Simulation summary

Compound, Symmetry, Functional, Result
tetragonal Ti₃PtGa₂, P4/mmm, r²SCAN, Drude plasma frequency 3.66 eV; rms electron group velocity at E_F 4.16 ×10⁵ m/s; product of resistivity and mean free path 16.1 ×10⁻¹⁶ Ω m²; minimum plasma energy ħω_p 2.33 eV; maximum plasma energy ħω_p 4.16 eV; product of resistivity and electron mean free path along the most favourable axis 12.9 ×10⁻¹⁶ Ω m²
rhombohedral YSc₂Cu₉, R3̄m, r²SCAN, Drude plasma frequency 4.45 eV; rms electron group velocity at E_F 4.27 ×10⁵ m/s; product of resistivity and mean free path 11.2 ×10⁻¹⁶ Ω m²; minimum plasma energy ħω_p 4.43 eV; maximum plasma energy ħω_p 4.50 eV; product of resistivity and electron mean free path along the most favourable axis 10.8 ×10⁻¹⁶ Ω m²
orthorhombic Zr₂Zn₃Al, Fmmm, r²SCAN, Drude plasma frequency 3.30 eV; rms electron group velocity at E_F 4.10 ×10⁵ m/s; product of resistivity and mean free path 19.4 ×10⁻¹⁶ Ω m²; minimum plasma energy ħω_p 3.11 eV; maximum plasma energy ħω_p 3.56 eV; product of resistivity and electron mean free path along the most favourable axis 17.3 ×10⁻¹⁶ Ω m²
orthorhombic Hf₂Co₃Si₄, Pbcn, r²SCAN, Drude plasma frequency 2.05 eV; rms electron group velocity at E_F 1.99 ×10⁵ m/s; product of resistivity and mean free path 26.3 ×10⁻¹⁶ Ω m²; minimum plasma energy ħω_p 1.98 eV; maximum plasma energy ħω_p 2.12 eV; product of resistivity and electron mean free path along the most favourable axis 23.3 ×10⁻¹⁶ Ω m²
tetragonal SrCoGa, P4/nmm, r²SCAN+rVV10, Drude plasma frequency 2.66 eV; rms electron group velocity at E_F 2.87 ×10⁵ m/s; product of resistivity and mean free path 21.8 ×10⁻¹⁶ Ω m²; minimum plasma energy ħω_p 2.13 eV; maximum plasma energy ħω_p 2.89 eV; product of resistivity and electron mean free path along the most favourable axis 18.2 ×10⁻¹⁶ Ω m²
Fe2AlSi, Fm-3m, r²SCAN, Drude plasma frequency 5.24 eV; rms electron group velocity at E_F 4.25 ×10⁵ m/s; product of resistivity and mean free path 8.47 ×10⁻¹⁶ Ω m²; transport spin polarization -7 %
Mg7Ir2Au2, P-1, r²SCAN, Drude plasma frequency 3.92 eV; rms electron group velocity at E_F 5.25 ×10⁵ m/s; product of resistivity and mean free path 18.4 ×10⁻¹⁶ Ω m²; minimum plasma energy ħω_p 3.67 eV; maximum plasma energy ħω_p 4.26 eV; product of resistivity and electron mean free path along the most favourable axis 15.1 ×10⁻¹⁶ Ω m²
tetragonal Ni₅AgGa₄, P4/mmm, r²SCAN, Drude plasma frequency 6.10 eV; rms electron group velocity at E_F 6.41 ×10⁵ m/s; product of resistivity and mean free path 8.68 ×10⁻¹⁶ Ω m²; minimum plasma energy ħω_p 5.85 eV; maximum plasma energy ħω_p 6.22 eV; product of resistivity and electron mean free path along the most favourable axis 8.10 ×10⁻¹⁶ Ω m²
hexagonal La₆PtAs₂, P6̄2m, r²SCAN+rVV10, Drude plasma frequency 1.94 eV; rms electron group velocity at E_F 2.35 ×10⁵ m/s; product of resistivity and mean free path 32.8 ×10⁻¹⁶ Ω m²; minimum plasma energy ħω_p 1.77 eV; maximum plasma energy ħω_p 2.25 eV; product of resistivity and electron mean free path along the most favourable axis 25.2 ×10⁻¹⁶ Ω m²
orthorhombic CaRhAs₂, Cmcm, r²SCAN, Drude plasma frequency 4.08 eV; rms electron group velocity at E_F 6.14 ×10⁵ m/s; product of resistivity and mean free path 19.5 ×10⁻¹⁶ Ω m²; minimum plasma energy ħω_p 2.06 eV; maximum plasma energy ħω_p 4.88 eV; product of resistivity and electron mean free path along the most favourable axis 13.5 ×10⁻¹⁶ Ω m²
Mg2HfAl5, I4/mmm, r²SCAN, Drude plasma frequency 4.94 eV; rms electron group velocity at E_F 7.02 ×10⁵ m/s; product of resistivity and mean free path 15.2 ×10⁻¹⁶ Ω m²; minimum plasma energy ħω_p 4.73 eV; maximum plasma energy ħω_p 5.04 eV; product of resistivity and electron mean free path along the most favourable axis 14.8 ×10⁻¹⁶ Ω m²
ScPd3Zn2, Cmmm, r²SCAN, Drude plasma frequency 4.23 eV; rms electron group velocity at E_F 6.30 ×10⁵ m/s; product of resistivity and mean free path 18.6 ×10⁻¹⁶ Ω m²; minimum plasma energy ħω_p 2.73 eV; maximum plasma energy ħω_p 5.77 eV; product of resistivity and electron mean free path along the most favourable axis 10.5 ×10⁻¹⁶ Ω m²
monoclinic Mg₃In₄Sn₂, C2/c, r²SCAN, Drude plasma frequency 5.86 eV; rms electron group velocity at E_F 9.00 ×10⁵ m/s; product of resistivity and mean free path 13.8 ×10⁻¹⁶ Ω m²; minimum plasma energy ħω_p 5.44 eV; maximum plasma energy ħω_p 6.32 eV; product of resistivity and electron mean free path along the most favourable axis 12.2 ×10⁻¹⁶ Ω m²
CsCl-type MnHg, Pm3̄m, r²SCAN, Drude plasma frequency 5.89 eV; rms electron group velocity at E_F 7.31 ×10⁵ m/s; product of resistivity and mean free path 11.0 ×10⁻¹⁶ Ω m²
monoclinic Ca₂LaPt₂, P2₁/m, r²SCAN, Drude plasma frequency 2.45 eV; rms electron group velocity at E_F 3.88 ×10⁵ m/s; product of resistivity and mean free path 34.2 ×10⁻¹⁶ Ω m²; minimum plasma energy ħω_p 2.09 eV; maximum plasma energy ħω_p 2.67 eV; product of resistivity and electron mean free path along the most favourable axis 28.6 ×10⁻¹⁶ Ω m²
CaMg3, Fm-3m, r²SCAN, Drude plasma frequency 5.09 eV; rms electron group velocity at E_F 7.41 ×10⁵ m/s; product of resistivity and mean free path 14.8 ×10⁻¹⁶ Ω m²
monoclinic ScMgAu₆, C2/m, r²SCAN, Drude plasma frequency 5.22 eV; rms electron group velocity at E_F 7.02 ×10⁵ m/s; product of resistivity and mean free path 13.4 ×10⁻¹⁶ Ω m²; minimum plasma energy ħω_p 4.85 eV; maximum plasma energy ħω_p 5.52 eV; product of resistivity and electron mean free path along the most favourable axis 12.3 ×10⁻¹⁶ Ω m²
orthorhombic Cr₂FeIr, Immm, r²SCAN, Drude plasma frequency 3.87 eV; rms electron group velocity at E_F 3.13 ×10⁵ m/s; product of resistivity and mean free path 11.7 ×10⁻¹⁶ Ω m²; minimum plasma energy ħω_p 2.61 eV; maximum plasma energy ħω_p 4.78 eV; product of resistivity and electron mean free path along the most favourable axis 7.43 ×10⁻¹⁶ Ω m²
hexagonal Sr₃AuGa₃Ge₂, P6̄2m, r²SCAN, Drude plasma frequency 2.93 eV; rms electron group velocity at E_F 6.03 ×10⁵ m/s; product of resistivity and mean free path 35.9 ×10⁻¹⁶ Ω m²; minimum plasma energy ħω_p 2.60 eV; maximum plasma energy ħω_p 3.49 eV; product of resistivity and electron mean free path along the most favourable axis 25.4 ×10⁻¹⁶ Ω m²
tetragonal LaSnS, P4/nmm, r²SCAN+rVV10, Drude plasma frequency 5.02 eV; rms electron group velocity at E_F 7.64 ×10⁵ m/s; product of resistivity and mean free path 18.3 ×10⁻¹⁶ Ω m²; minimum plasma energy ħω_p 1.49 eV; maximum plasma energy ħω_p 6.06 eV; product of resistivity and electron mean free path along the most favourable axis 13.1 ×10⁻¹⁶ Ω m²
tetragonal CaLa₂Cu₃, P4/mmm, r²SCAN, Drude plasma frequency 4.48 eV; rms electron group velocity at E_F 4.93 ×10⁵ m/s; product of resistivity and mean free path 12.5 ×10⁻¹⁶ Ω m²; minimum plasma energy ħω_p 3.58 eV; maximum plasma energy ħω_p 4.87 eV; product of resistivity and electron mean free path along the most favourable axis 10.9 ×10⁻¹⁶ Ω m²
tetragonal La₂ScPd₄Sb₃, P4̄m2, r²SCAN, Drude plasma frequency 2.34 eV; rms electron group velocity at E_F 3.34 ×10⁵ m/s; product of resistivity and mean free path 32.4 ×10⁻¹⁶ Ω m²; minimum plasma energy ħω_p 1.58 eV; maximum plasma energy ħω_p 2.64 eV; product of resistivity and electron mean free path along the most favourable axis 26.3 ×10⁻¹⁶ Ω m²
tetragonal GdB₄, P4/mbm, r²SCAN, Drude plasma frequency 2.74 eV; rms electron group velocity at E_F 5.51 ×10⁵ m/s; product of resistivity and mean free path 38.5 ×10⁻¹⁶ Ω m²; minimum plasma energy ħω_p 2.22 eV; maximum plasma energy ħω_p 3.56 eV; product of resistivity and electron mean free path along the most favourable axis 23.8 ×10⁻¹⁶ Ω m²
monoclinic La₂YC₆, C2/m, r²SCAN, Drude plasma frequency 5.58 eV; rms electron group velocity at E_F 7.85 ×10⁵ m/s; product of resistivity and mean free path 13.2 ×10⁻¹⁶ Ω m²; minimum plasma energy ħω_p 5.13 eV; maximum plasma energy ħω_p 6.37 eV; product of resistivity and electron mean free path along the most favourable axis 10.4 ×10⁻¹⁶ Ω m²